compound & system & theory & remark & ¹⁷O quadrupole coupling constant (C_Q) [MHz] \\
\hline
InGaZnO₄ (amorphous, low density, 5.53 g/cm³) & O atom (bonded to 3 Ga; 2.57 Å from the defect) at an O vacancy (charge +2; the missing O was bonded to 2 Ga and 2 Zn; nearest metals Zn at 2.1 Å, Ga at 2.3 Å, Ga at 2.4 Å, Zn at 2.4 Å and Ga at 2.9 Å) & LAK on r²SCAN geometries & such values missed their lab check; a learned potential made the glass & 5.99 \\